4H-carborundum (space group P63mc), Co(Si), 4H polytype, charge 0, spin 1/2, on the hexagonal site of Si, about Cs symmetry, nucleus: Si with 4 C at 1.88 to 1.89 Å, 3.12 Å from the atom with the most spin, mean of 3 alike by HSE06 hybrid DFT (remark: may be spin-contaminated; the isotropic part lacks core polarization) → ²⁹Si A-tensor principal component of least magnitude -22.1 MHz, ²⁹Si principal hyperfine coupling constant (intermediate in magnitude) -23.0 MHz, silicon-29 hyperfine interaction along the principal axis of strongest coupling -27.6 MHz
diamond cubic elemental silicon, F(i)–V(Si) pair, charge -1, spin 1, about C3v symmetry, nucleus: Si with 4 Si at 2.35 to 2.36 Å, 3.89 Å from the atom with the most spin, mean of 3 alike by HSE06 hybrid DFT (remark: the isotropic part lacks core polarization) → ²⁹Si A-tensor principal component of least magnitude -10.6 MHz, ²⁹Si principal hyperfine coupling constant (intermediate in magnitude) -11.0 MHz, silicon-29 hyperfine interaction along the principal axis of strongest coupling -15.5 MHz
β-Si3N4 (space group P63/m), O on N's site next to P on Si's site, charge +1, spin 1/2, on the N site with 3 Si at a mean 1.73 Å, about Cs symmetry, nucleus: Si with 4 N at 1.72 to 1.78 Å, 3.07 Å from the atom with the most spin, mean of 2 alike by HSE06 hybrid DFT (remark: this charge is never the stable one; the isotropic part lacks core polarization) → ²⁹Si A-tensor principal component of least magnitude -4.72 MHz, ²⁹Si principal hyperfine coupling constant (intermediate in magnitude) -5.21 MHz, silicon-29 hyperfine interaction along the principal axis of strongest coupling -8.30 MHz
low quartz (silicon(IV) oxide), Al(Si)–Al(Si) pair, charge -1, spin 1/2, about C1 symmetry, nucleus: Si with 4 O at 1.58 to 1.62 Å, 3.47 Å from the atom with the most spin by HSE06 hybrid DFT (remark: the isotropic part lacks core polarization) → ²⁹Si A-tensor principal component of least magnitude 0.06 MHz, ²⁹Si principal hyperfine coupling constant (intermediate in magnitude) 1.05 MHz, silicon-29 hyperfine interaction along the principal axis of strongest coupling 1.09 MHz
disilicon dinitride oxide (space group Cmc21), Fe(Si), charge +1, spin 3/2, about C1 symmetry, nucleus: Si with 1 O at 1.61 Å and 3 N at 1.71 to 1.76 Å, 3.14 Å from the atom with the most spin by HSE06 hybrid DFT (remark: the ground state is unsure; the isotropic part lacks core polarization) → ²⁹Si A-tensor principal component of least magnitude -8.60 MHz, ²⁹Si principal hyperfine coupling constant (intermediate in magnitude) -8.81 MHz, silicon-29 hyperfine interaction along the principal axis of strongest coupling -11.0 MHz